Task: estimate the SevenNet-0 (machine-learned potential) result for K4 O5 Te1 [No. 2].
Answer: minimum optical phonon frequency ω_min at the Γ point (imaginary modes negative) 23.17 1/cm